{"formula": "CON₆", "sg": "Pnma", "xc": "r2SCAN+rVV10", "lattice energy [kJ/mol]": 68.0}
{"formula": "SnC₆P₂H₁₈Cl₄", "sg": "P2₁/c", "xc": "r2SCAN+rVV10", "lattice energy [kJ/mol]": 159.5}
{"formula": "AlNbCl8", "sg": "Cmcm", "xc": "r2SCAN+rVV10", "lattice energy [kJ/mol]": 105.0, "lattice energy without the dispersion term [kJ/mol]": 34.2}